First-principles data

Calculations on the band of the Si-N stretch of NH2 bonded to Si (mixed with the motion of the slab's own bonds; rock of NH2 bonded to Si; 2 modes per cell) at the reacting site before the step N-H* + HfCl4 → N-HfCl3* + HCl on (101) surface of α-cristobalite SiO2 with 4.9 NH2 groups per nm² (in-plane cell area of 1.6 nm²) with r2SCAN+rVV10 (remark: one of several forms of this termination) yield an average length of the stretching bonds of 1.707 Å, a k∥ (Cartesian, interatomic, along the bond) of 22.6 eV/Å² and a contribution of the assigned motion to the band of 50 %.